Computed values

| Crystal | Symmetry | Case | Method | Remark | Result |
|---|---|---|---|---|---|
| HfNbTi₂O₈ | Cmmm | - | PBEsol | - | density of states N(E) averaged over approximately EF ± 0.4 eV 0.475 states/eV per atom; spin polarisation of the electronic states near the Fermi level 26.49 %; Voigt–Reuss–Hill shear modulus 100.5 GPa; isotropic Young's modulus in the Voigt–Reuss–Hill (VRH) scheme 262.2 GPa; maximum local spin moment 0.203 μ_B; Poisson's ratio (Hill) 0.305 |
| TiMoMn₄ | F-43m | neutral Mn antisite on the Ti site (Mn_Ti), 24-atom supercell | PBEsol | - | density of states N(E) averaged over approximately EF ± 0.4 eV 1.366 states/eV per atom; spin polarisation of the electronic states near the Fermi level -6.48 %; total spin magnetic moment of the cell 0.857 μ_B; maximum local spin moment 2.468 μ_B |
| BaSr₂Y₃Ag₃In₃ | Imm2 | - | HSE06 | - | density of states N(E) averaged over approximately EF ± 0.4 eV 0.535 states/eV per atom |
| Pt₂In₃ | P-3m1 | Na substitutional on In (Na_In) (6-fold site), 1 out of 18 | PBEsol | - | density of states N(E) averaged over approximately EF ± 0.4 eV 0.243 states/eV per atom |
| L12 NbRu₃ | - | Cr substitutional on Ru (Cr_Ru), 1 out of 24 | PBEsol | - | density of states N(E) averaged over approximately EF ± 0.4 eV 1.111 states/eV per atom; spin polarisation of the electronic states near the Fermi level 0.62 %; maximum local spin moment 1.591 μ_B |
| MoCoSi | F-43m | Ni substitutional on Co (Ni_Co), 1 out of 8 | PBEsol | doubtful: the average over energy may be far from the value at the Fermi level itself, and can even change the other way | density of states N(E) averaged over approximately EF ± 0.4 eV 1.200 states/eV per atom |
| Hf₂Pt₉Sb | P4/mmm | neutral Pt-site vacancy (V_Pt) (site 2 of 4), 24-atom supercell | optB88-vdW | - | density of states N(E) averaged over approximately EF ± 0.4 eV 0.423 states/eV per atom |
| Y2CoNi3Si2Ge2 | I212121 | - | PBEsol | - | density of states N(E) averaged over approximately EF ± 0.4 eV 0.545 states/eV per atom; spin polarisation of the electronic states near the Fermi level 1.18 %; maximum local spin moment 0.429 μ_B; mixing enthalpy with respect to P-4m2 Y₂CoNi₃Ge₄ and P-4m2 Y₂CoNi₃Si₄ 5.073 meV atom⁻¹ |
| Ca₂Zn₇Al | P-4m2 | neutral Ca self-interstitial (Caᵢ), 30-atom supercell | r2SCAN-L | - | density of states N(E) averaged over approximately EF ± 0.4 eV 0.416 states/eV per atom |
| YScSe₂ | P4/mmm | - | HSE06 | - | density of states N(E) averaged over approximately EF ± 0.4 eV 0.502 states/eV per atom |
| SrPdAgSi₂ | I-4m2 | - | HISS | - | density of states N(E) averaged over approximately EF ± 0.4 eV 0.330 states/eV per atom |
| Ba₃Nb₂TiO₉ | P-3m1 | neutral Ba-site vacancy (V_Ba) (site 1 of 2), 30-atom supercell | LDA | - | density of states N(E) averaged over approximately EF ± 0.4 eV 0.176 states/eV per atom |
| Sc₄P₃Te | P6₃/mmc | neutral Te self-interstitial (Teᵢ), 48-atom supercell | MVS | - | density of states N(E) averaged over approximately EF ± 0.4 eV 0.280 states/eV per atom |
| Ag23AuSn8 | P4/mmm | - | r2SCAN+D3(BJ) | doubtful | density of states N(E) averaged over approximately EF ± 0.4 eV 0.275 states/eV per atom |
| CrRh6Sn | P4/mmm | Pb substituting for Sn, 1 in 4 | PBEsol | - | density of states N(E) averaged over approximately EF ± 0.4 eV 0.873 states/eV per atom; spin polarisation of the electronic states near the Fermi level 12.60 %; total spin magnetic moment of the cell 2.136 μ_B; maximum local spin moment 0.974 μ_B |
| Hf3C2Si | P63/mmc | Ge substituting for Si, 12.5% Ge | PBEsol | - | density of states N(E) averaged over approximately EF ± 0.4 eV 0.262 states/eV per atom |
| Cr3Mn3Te8 | R-3m | - | r2SCAN+rVV10 | - | density of states N(E) averaged over approximately EF ± 0.4 eV 0.220 states/eV per atom; spin polarisation of the electronic states near the Fermi level 99.58 %; maximum local spin moment 4.396 μ_B |
| TaMo3Se8 | P-6m2 | - | rev-vdW-DF2 | - | density of states N(E) averaged over approximately EF ± 0.4 eV 0.229 states/eV per atom |
| Mo2IrRh5 | Amm2 | - | r2SCAN+SOC | - | density of states N(E) averaged over approximately EF ± 0.4 eV 0.759 states/eV per atom |
| D022 NbAl₃ | - | Pt substitutional on Nb (Pt_Nb), 1 out of 9 | PBEsol | - | density of states N(E) averaged over approximately EF ± 0.4 eV 0.196 states/eV per atom |
| Ti₃Sn | Pm-3m | - | LDA | - | density of states N(E) averaged over approximately EF ± 0.4 eV 1.531 states/eV per atom |
| Ti₂W₂CrMoCo₁₀ | Imm2 | - | PBEsol | - | density of states N(E) averaged over approximately EF ± 0.4 eV 1.075 states/eV per atom; spin polarisation of the electronic states near the Fermi level 4.05 %; maximum local spin moment 1.395 μ_B; mixing enthalpy with respect to Amm2 TiWMoCo₅ and Amm2 TiWCrCo₅ -0.646 meV atom⁻¹ |
| BaPtPdAl2 | Cmme | - | N12 | - | density of states N(E) averaged over approximately EF ± 0.4 eV 0.586 states/eV per atom |
| B2 VRu | - | - | r2SCAN | doubtful: the cells may be in different spin or electronic states, so their differences needn't come from the stated change | density of states N(E) averaged over approximately EF ± 0.4 eV 1.541 states/eV per atom |